compound & space group & case & functional & remark & result \\
\hline
β-SiC & - & substitutional iron impurity at the silicon site ($\mathrm{Fe_{Si}}$), neutral, defect concentration 1 × 10²⁰ cm⁻³ & r2SCAN + T-matrix and Boltzmann transport & this method missed its lab check & avg. phonon-defect relaxation rate 1/τ$_{def}$ (f = 2 THz) 0.10 ns⁻¹; avg. phonon-defect relaxation rate 1/τ$_{def}$ (f = 3 THz) 0.62 ns⁻¹; avg. phonon-defect relaxation rate 1/τ$_{def}$ (f = 4 THz) 2.7 ns⁻¹; avg. phonon-defect relaxation rate 1/τ$_{def}$ (f = 6 THz) 55 ns⁻¹; avg. phonon-defect relaxation rate 1/τ$_{def}$ (f = 8 THz) 130 ns⁻¹; avg. phonon-defect relaxation rate 1/τ$_{def}$ (f = 12 THz) 61 ns⁻¹ \\
C & Fd-3m & interstitial B, charge +1, no free-carrier scattering, 1e20 defects/cm³ & HSE06 (partly with r2SCAN force constants) + T-matrix and Boltzmann transport & the same calculation in r2SCAN missed its lab check on dopants that give free carriers; from a small supercell, whose images affect the defect strongly & avg. phonon-defect relaxation rate 1/τ$_{def}$ (f = 4 THz) 5.8 ns⁻¹; avg. phonon-defect relaxation rate 1/τ$_{def}$ (f = 6 THz) 79 ns⁻¹; avg. phonon-defect relaxation rate 1/τ$_{def}$ (f = 8 THz) 370 ns⁻¹; avg. phonon-defect relaxation rate 1/τ$_{def}$ (f = 12 THz) 230 ns⁻¹; avg. phonon-defect relaxation rate 1/τ$_{def}$ (f = 16 THz) 170 ns⁻¹; avg. phonon-defect relaxation rate 1/τ$_{def}$ (f = 24 THz) 110 ns⁻¹ \\
β-Ga2O3 & C2/m & Fe on Ga's site, octahedral Ga site, charge +2, 3 unpaired electrons, no free-carrier scattering, 1e20 defects/cm³ & HSE06 (partly with r2SCAN force constants) + T-matrix and Boltzmann transport & the same calculation in r2SCAN missed its lab check on dopants that give free carriers; the defect's scattering is probably a little low; leaves out scattering by the defect's spin or reorientation; the change in the bonds probably reaches beyond the atoms calculated & avg. phonon-defect relaxation rate 1/τ$_{def}$ (f = 1.5 THz) 2.7 ns⁻¹; avg. phonon-defect relaxation rate 1/τ$_{def}$ (f = 2 THz) 10 ns⁻¹; avg. phonon-defect relaxation rate 1/τ$_{def}$ (f = 3 THz) 37 ns⁻¹; avg. phonon-defect relaxation rate 1/τ$_{def}$ (f = 4 THz) 64 ns⁻¹; avg. phonon-defect relaxation rate 1/τ$_{def}$ (f = 6 THz) 80 ns⁻¹ \\
aluminum nitride (AlN) & - & substitutional carbon impurity at the aluminum site ($\mathrm{C_{Al}}$), q = 0, 1 unpaired e⁻, off-site C, n$_{def}$ = 1 × 10²⁰ cm⁻³ & HSE06 (partly with r2SCAN force constants) + T-matrix and Boltzmann transport & the same calculation in r2SCAN missed its lab check; leaves out scattering by the defect's spin or reorientation & avg. phonon-defect relaxation rate 1/τ$_{def}$ (f = 2 THz) 0.31 ns⁻¹; avg. phonon-defect relaxation rate 1/τ$_{def}$ (f = 3 THz) 1.6 ns⁻¹; avg. phonon-defect relaxation rate 1/τ$_{def}$ (f = 4 THz) 5.6 ns⁻¹; avg. phonon-defect relaxation rate 1/τ$_{def}$ (f = 6 THz) 61 ns⁻¹; avg. phonon-defect relaxation rate 1/τ$_{def}$ (f = 8 THz) 110 ns⁻¹; avg. phonon-defect relaxation rate 1/τ$_{def}$ (f = 12 THz) 130 ns⁻¹ \\